amorphous Si$_{42}$C$_{10}$O$_{64}$ cell representing H-free SiOC with 9 at.% C, reaction Si-O + CH3OH → Si-OCH3 + H-O of one molecule with one Si-O bond, single typical site: bond length 1.67 Å, Si under attack with 3 O and 1 C neighbors, departing O with 2 Si neighbors and a bond angle of 131°; r2SCAN+rVV10 (remark: the glass is a bond-switching model; other bonds change too); ΔE$_{ZPE}$ (free gas + empty glass → pre-reactive complex): 0.07 eV